Calculated properties

| Compound | Symmetry | System | Method | Remark | Result |
|---|---|---|---|---|---|
| Mo | Im-3m | Ru on Mo's site at the 1/2⟨111⟩ edge dislocation, Burgers vector 1/2⟨111⟩, line along ⟨112⟩, glide plane (110), one defect per 7.7 Å of line | r2SCAN on PBEsol geometries | this method missed its lab check in other metals | binding energy to the dislocation (positive if they attract) 0.95 eV |
| Si | Fd-3m | Ga on Si's site at the Frank partial of interstitial type, Burgers vector 1/3⟨111⟩, line along ⟨110⟩, fault plane (111), core structure: 5/7 ring, with every atom fourfold, one defect per 15.4 Å of line | HSE06 on r2SCAN geometries | the same calculation in r2SCAN missed its lab check | binding energy to the dislocation (positive if they attract, charge -1) 0.53 eV |
| GaAs | F-43m | Ga on As's site at the perfect screw dislocation, Burgers vector 1/2⟨110⟩, line along ⟨110⟩, core structure: glide set, reconstructed with a double period, one defect per 16.0 Å of line | r²SCAN | this method missed its lab check in Si | binding energy to the dislocation (positive if they attract, Fermi level 0.14 eV above the valence band) 1.59 eV; binding energy to the dislocation (positive if they attract, Fermi level 0.79 eV above the valence band) 1.13 eV |
| SiC | P63mc, hexagonal | S_C at the Si-core 30° Shockley partial in the basal plane, 4H polytype, Burgers vector 1/3⟨1-100⟩, line along ⟨11-20⟩, glide plane (0001), core structure: glide set, with its core atoms paired along the line, one defect per 12.3 Å of line | HSE06 on r2SCAN geometries | the same calculation in r2SCAN missed its lab check in Si | binding energy to the dislocation (positive if they attract, Fermi level 0.72 eV above the valence band) 0.81 eV; binding energy to the dislocation (positive if they attract, Fermi level 2.96 eV above the valence band) 1.01 eV |
| Cu | Fm-3m, cubic | Si solute substituting for Cu at the edge dislocation with Burgers vector 1/2⟨110⟩, Burgers vector 1/2⟨110⟩, line along ⟨112⟩, glide plane (111), one defect per 8.7 Å of line | GGA-PBEsol | the same calculation in r2SCAN missed its lab check | binding energy to the dislocation (positive if they attract) 0.13 eV |
| GaN | P63mc, hexagonal | Li interstitial at the (a+c)-type threading dislocation of mixed character, Burgers vector 1/3⟨11-23⟩, line along [0001], glide plane (1-100), lowest core structure found, one defect per 10.4 Å of line | HSE06 on r2SCAN geometries | the same calculation in r2SCAN missed its lab check in Si; may not be converged with the cell's size | binding energy to the dislocation (positive if they attract, charge +1) 1.68 eV |
| Ir | Fm-3m | Ti on Ir's site at the 1/2⟨110⟩ edge dislocation, Burgers vector 1/2⟨110⟩, line along ⟨112⟩, glide plane (111), one defect per 9.4 Å of line | r2SCAN on PBEsol geometries | this method missed its lab check in other metals | binding energy to the dislocation (positive if they attract) 0.54 eV |